When Zn3AsI3 in Pm, No. 6 is calculated with DFT-HSE06, the theoretical minimum vertical gap between the valence and conduction bands is 2.44 eV.
When BeSiAsI in P-3m1, No. 164 is calculated with HSE06+D3, the theoretical minimum vertical gap between the valence and conduction bands is 1.75 eV, the mass per unit volume is 4.33 g/cc and the energy relative to competing phases is 330 meV per atom.
We ran DFT-HSE06 on TlAgI2 in I4/mcm, No. 140 and found that its theoretical minimum vertical gap between the valence and conduction bands is 2.02 eV.
When NaBOTe in Cmc21 is calculated with DFT-HSE06, the theoretical minimum vertical gap between the valence and conduction bands is 2.44 eV.
When Nd2BeTiO6 in R-3, No. 148 is calculated with DFT-HSE06 (remark: 4f levels left out), the theoretical minimum vertical gap between the valence and conduction bands is 4.74 eV.
When Tl2PtI6 in P2_1/c, No. 14 is calculated with DFT-HSE06, the theoretical minimum vertical gap between the valence and conduction bands is 1.42 eV.
When TcO3F in Cmc2_1, No. 36 is calculated with DFT-HSE06, the theoretical minimum vertical gap between the valence and conduction bands is 4.46 eV.
We ran DFT-HSE06 on BaAg2SiSe4 in I-42m, No. 121 and found that its theoretical minimum vertical gap between the valence and conduction bands is 1.93 eV.